Compound	Symmetry	Case	Theory	Lowest principal value of the force dipole tensor at defect charge q = -2, Fermi level at the top of the valence band (positive when it dilates the crystal) [eV]	Intermediate principal double-force moment of the defect (elastic dipole, positive = expansive), charge -2, Fermi level at the top of the valence band [eV]	Largest eigenvalue of the defect force-dipole tensor at charge -2, with the Fermi level at the valence band edge (positive when the defect expands the lattice) [eV]
zinc-blende InP	F-43m	vacancy–S defect pair (V(In)–S(P)), in its lowest form at each charge	DD-r2SCAN	-8.5	-8.5	-7.3